DFT results

Ti1 W7 (space group Im-3m, #229), zinc in an interstitial position
functional: r²SCAN
binding energy for single-Zn insertion: -7.65 eV
voltage on addition of one Zn atom: -3.82 V
ΔV on adding one Zn atom: 19.4 Å^3
net spin moment change of the simulation cell after inserting one zinc atom: 0.00 μ_B

beta-BaZr(PO4)2
functional: r²SCAN+rVV10
volume per atom: 14.9 Å³ per atom

LiNiSb (space group F-43m)
functional: r²SCAN
crystal density: 6.15 g/cm^3
ΔE vs. competing phases: 83 meV/atom
cohesive energy Ec: 3.27 eV per atom
density of states at the Fermi energy: 0.55 per eV per atom

Hg1 In4 Se3 (space group Pmn2_1, #31)
functional: HSEsol
magnetic moment per atom: 0.00 μB/atom

As2 O7 Ti1(010) slab (space group C2/c, #15)
functional: r²SCAN
surface energy per unit area: 0.82 J m-2

Br1 Ir2 La4(0001) slab (space group R-3m, #166)
functional: RPBE
E_ads(N) from RPBE: -0.61 eV

Ho5 Tl3 (space group I4/mcm, #140)
functional: r²SCAN
remark: 4f moments left out
magnetic moment per atom: 0.00 μB/atom

hexagonal Pd2Si
functional: r²SCAN
crystal density: 9.44 g/cm^3
ΔE vs. competing phases: -103 meV/atom
cohesive energy Ec: 4.97 eV per atom
density of states at the Fermi energy: 0.20 per eV per atom
experiment: density 9.59 g/cm³